Calculated properties

Calculations on Ba(ClO3)2 (space group Fdd2) with hybrid DFT (HSE06) yield a calculated least direct gap of 7.40 eV, a calculated band gap with spin-orbit coupling of 7.28 eV, a density of 3.24 g/cm³ and an energy above competing phases of 178 meV/atom. With DFT (r2SCAN), we obtain for Ir3Cu (space group P4/mmm) (slab: large) an adsorption energy of H2O by r2SCAN of -0.56 eV. With hybrid DFT (HSE06), we obtain for changchengite (BiIrS) a calculated least direct gap of 1.76 eV. With DFT (r2SCAN), we obtain for MgP2 (space group Pna21) a formation energy of -0.48 eV per atom.